crystal & symmetry & case & experiment & theory & remark & result \\
\hline
AlN & Fm-3m & (110) surface, 7.2 Å film & AlN (phase not stated): electron affinity = 1.9 eV (clean surface, approximate) & SCAN & - & electron affinity 3.5 eV \\
ZrO2 & P42/nmc & (100) surface, 3.6 Å film & ZrO2 (tetragonal, P42/nmc): mean surface energy = 0.9 J/m² (nanostructure, surface enthalpy, nanocrystalline samples, area from XRD crystallite size, oxide melt solution calorimetry) & RPBE & doubtful: it includes the strain energy of another functional's geometry & surface formation energy 0.7 J/m2 \\
GeHf$_{2}$O$_{6}$ & C222, No. 21 & - & - & DFT (PBEsol) & - & D$_{calc}$ 4.386 g cm⁻³; average nearest-neighbour interatomic distance 1.840 Å; unit-cell parameter a 6.028 Å; unit-cell edge length b 10.12 Å; lattice constant c 6.520 Å; avg. distance from Hf to its 4 NNs 1.943 Å \\
Al$_{6}$P$_{3}$Sb$_{2}$As & Pm, No. 6 & - & - & DFT (r2SCAN) & - & avg. distance from As to its 4 NNs 2.496 Å; avg. distance from Sb to its 4 NNs 2.609 Å \\